Task: estimate the r²SCAN result for BaRhSn5 in P4/mmm, No. 123.
Answer: plasma energy ħω_p 3.49 eV, root-mean-square Fermi velocity 7.02 ×10⁵ m/s, λ × ρ_0 30.5 ×10⁻¹⁶ Ω m², lowest free-carrier plasma energy 3.11 eV, largest principal value of ω_p 3.67 eV and electrical resistivity times electron mean free path (ρ·λ) for transport along the best axis 28.7 ×10⁻¹⁶ Ω m²

Q: What does r²SCAN give for GaInY4 in P2_1/m, No. 11?
A: The ΔH_f is -0.49 eV per atom.

Task: estimate the r²SCAN+U result for F5SrTi in C2/c, No. 15.
Answer: calculated smallest direct band-gap energy E_g,dir 2.31 eV

Q: What does r²SCAN give for BaCuPdSn2 in I-4m2, No. 119?
A: The bare conduction-electron plasma energy E_p is 4.77 eV, the minimum unscreened plasma energy over polarizations is 4.61 eV, the first (lowest) plasmon energy is 11.60 eV, the −ε′/ε″ (633 nm) is 0.11, the solar-weighted absorptance of an optically thick sample is 45 % and the visible light transmittance of a 10 nm film is 38 %.

Task: estimate the r²SCAN result for tin-119 Mössbauer spectra of InIr2SnSr in P4/nmm, No. 129.
Answer: δ_IS (Sn, rel. to CaSnO3 or SnO2) 1.52 mm/s, Mössbauer quadrupole splitting of tin 0.62 mm/s, main component V_zz of the EFG tensor at Sn -7.46 ×10²¹ V/m² and asymmetry parameter η of the Sn EFG tensor 0.00

Q: What does r²SCAN+rVV10 give for F2PoRa2 in I4/mmm, No. 139?
A: The electron density-of-states effective mass is 0.20 m0, the effective conduction band density of states (300 K) is 2.3e+18 cm^-3, the E_CB2 − E_CB1 is 0.98 eV, the effective hole mass is 0.76 m0, the effective hole mass for density of states calculations is 7.5 m0 and the VB effective density of states at room temperature is 5.1e+20 cm^-3.

Task: estimate the r²SCAN result for GeLaSi in Imma, No. 74.
Answer: real part of the dielectric function at 633 nm -5.0 and ε″(633 nm) 17

Task: estimate the r²SCAN result for CuNiSc2 in Fm-3m, No. 225.
Answer: real part of the dielectric function at 633 nm -0.17 and ε″(633 nm) 7.4

Q: What does r²SCAN+rVV10 give for AsGe3Te4Y8 in R-3m, No. 166?
A: The product of resistivity and electron mean free path along the least favourable axis is 50.9 ×10⁻¹⁶ Ω m².

Q: What does r²SCAN shifted to the HSE06 gap give for HMgNa3O8P2 in P-1, No. 2?
A: The principal refractive index at 589 nm (axis inclined 30° to c) is 1.55, the real part of the refractive index at 589 nm with the electric field 35° off the b axis is 1.56 and the index of refraction at 589 nm along a principal axis tilted 47° from a is 1.59.

Task: estimate the r²SCAN result for Sc4Zn3Ge in R-3m.
Answer: plasma energy ħω_p 3.18 eV, root-mean-square Fermi velocity 3.14 ×10⁵ m/s, λ × ρ_0 17.2 ×10⁻¹⁶ Ω m², lowest free-carrier plasma energy 3.14 eV, largest principal value of ω_p 3.20 eV and electrical resistivity times electron mean free path (ρ·λ) for transport along the best axis 17.0 ×10⁻¹⁶ Ω m²

Q: What does r²SCAN+rVV10 give for BaAgInTe3 in P21/m?
A: The VB1–VB2 splitting is 0.22 eV.

Q: What does r²SCAN give for IrMgP in P2_1/c, No. 14 (remark: metallic, and in good metals electrons carry most of the heat)?
A: The Pugh's ductility index (B/G) is 1.91, the longitudinal sound velocity is 4.78 km/s, the sound velocity v_T (shear mode) is 2.66 km/s, the Debye sound velocity v_D is 2.96 km/s, the Debye temperature θ_D is 354 K and the lower limit of lattice thermal conductivity is 0.91 W m⁻¹ K⁻¹.

Task: estimate the r²SCAN+rVV10 result for BaBi3Cu in Pmn2_1, No. 31.
Answer: interband ε_2 at 3 eV 11 and interband ε_2 at 5 eV 6.5

Task: estimate the r²SCAN+rVV10 shifted to the HSE06 gap result for Cs2CuNbSe4 in Fddd, No. 70.
Answer: calculated absorption edge offset above E_g 0.37 eV, direct optical absorption onset E_onset at 10 μm⁻¹ 3.04 eV, α_direct at λ = 589 nm 0.00 per μm and ideal solar cell efficiency η (thickness L = 0.5 μm, direct absorption) 4.8 %

Q: What does HSE give for RbNaIrBr6 in P312?
A: The largest magnitude of the magnetisation integrated over one Ir-centred atomic sphere is 0.63 Bohr magnetons.

Q: What does r²SCAN give for Mo6NbTi in Amm2, No. 38?
A: The spectral extent of optical hyperbolicity is 0.00 eV and the mean ε2 over 800–2500 nm (interband only, no Drude term) is 45.

Q: What does r²SCAN+rVV10 give for Se3Sr in Aea2, No. 41?
A: The distance to the convex hull is 53 meV per atom, the cohesive energy E_c is 3.65 eV per atom and the crystallographic density D_x is 4.76 g cm⁻³.

Q: What does r²SCAN+rVV10 give for La3PS6 in Cmc21?
A: The distance to the convex hull is 111 meV per atom, the cohesive energy E_c is 5.36 eV per atom and the crystallographic density D_x is 3.95 g cm⁻³.

Task: estimate the r²SCAN+rVV10 shifted to the HSE06 gap result for C18H12 in P2_1/c, No. 14.
Answer: calculated absorption edge offset above E_g 0.20 eV, direct optical absorption onset E_onset at 10 μm⁻¹ 2.35 eV, α_direct at λ = 589 nm 0.00 per μm and ideal solar cell efficiency η (thickness L = 0.5 μm, direct absorption) 13.1 %

Task: estimate the r²SCAN result for ThMn2Ge2 in I4/mmm (remark: metallic, and in good metals electrons carry most of the heat).
Answer: Pugh's ductility index (B/G) 1.53, longitudinal sound velocity 4.62 km/s, sound velocity v_T (shear mode) 2.73 km/s, Debye sound velocity v_D 3.02 km/s, Debye temperature θ_D 338 K and lower limit of lattice thermal conductivity 0.79 W m⁻¹ K⁻¹

Task: estimate the r²SCAN+rVV10 result for La6SSb2Se3 in C2/m, No. 12.
Answer: interband ε_2 at 0.5 eV 36, interband ε_2 at 0.75 eV 9.2, interband ε_2 at 1 eV 3.7, interband ε_2 at 1.25 eV 2.1, interband ε_2 at 1.5 eV 1.7 and interband ε_2 at 2 eV 3.6

Task: estimate the HSE result for CoFNa2O4P in P6_3/m, No. 176.
Answer: calculated band gap E_g 4.94 eV

Task: estimate the r²SCAN result for Ag5F12Pd2 in P-1, No. 2.
Answer: electron m* at 9° relative to [10−1] 6.6 m0, electron effective mass at 15° from the b axis 16 m0 and electron m* at 27° relative to [1−11] 19 m0

Q: What does r²SCAN give for F6HfZn in R-3, No. 148?
A: The average Bader charge of Zn is 1.57 e, the average Bader charge of Hf is 2.94 e and the average Bader charge of F is -0.75 e.

Task: estimate the GW (G0W0 from HSE06) result for InN (indium nitride) in F-43m, No. 216.
Answer: calculated band gap E_g 0.61 eV
Measurements on InN (F-43m) find a band gap of 0.61 eV (zincblende, direct).

Q: What does r²SCAN give for LaYRhPd in F-43m?
A: The average volume per atom is 22.3 A^3/atom.

Task: estimate the r²SCAN result for BaCa4 in R-3m, No. 166.
Answer: plasma energy ħω_p 1.51 eV, root-mean-square Fermi velocity 2.31 ×10⁵ m/s, λ × ρ_0 56.3 ×10⁻¹⁶ Ω m², lowest free-carrier plasma energy 1.50 eV, largest principal value of ω_p 1.51 eV and electrical resistivity times electron mean free path (ρ·λ) for transport along the best axis 55.7 ×10⁻¹⁶ Ω m²

Q: What does r²SCAN+U+rVV10 give for TlMnCrCl6 in P312?
A: The average volume per atom is 27.0 A^3/atom.

Q: What does r²SCAN+rVV10 give for AsBiO3 in P2_1/c, No. 14?
A: The Pugh's ductility index (B/G) is 1.32, the longitudinal sound velocity is 3.24 km/s, the sound velocity v_T (shear mode) is 1.99 km/s, the Debye sound velocity v_D is 2.19 km/s, the Debye temperature θ_D is 265 K and the lower limit of lattice thermal conductivity is 0.66 W m⁻¹ K⁻¹.

Task: estimate the r²SCAN result for As3Ca2InRh4 in P-4m2, No. 115.
Answer: Ca-3d N(E_F) per eV per Ca atom 0.27, Rh-4d N(E_F) per eV per Rh atom 0.42, In-5s N(E_F) per eV per In atom 0.054, In-5p N(E_F) per eV per In atom 0.35, As-4s N(E_F) per eV per As atom 0.020 and As-4p N(E_F) per eV per As atom 0.29

Q: What does r²SCAN give for Ag2Sc3Sn4 in C2/m, No. 12?
A: The σ_abs/V for a small spherical nanoparticle in water at λ = 400–700 nm is 16 μm²/μm³ and the σ_abs/V for a small spherical nanoparticle in water at λ = 700–1350 nm is 5.1 μm²/μm³.